Compound  Case  Functional  Remark  Quadrupole coupling C_Q of ¹⁷O [MHz]  Field-gradient asymmetry η
amorphous InGaZnO₄ cooled from the melt at 270 K/ps  O atom (bonded to 2 In and 1 Ga; 3.63 Å from the defect) at an O vacancy holding one H (charge +1; as H on metal; the missing O was bonded to 2 In and 2 Ga; nearest metals Ga at 1.8 Å, In at 2.1 Å, Ga at 2.3 Å, In at 2.5 Å and In at 3.6 Å)  r2SCAN  such values missed their lab check; a learned potential made the glass  5.07  0.29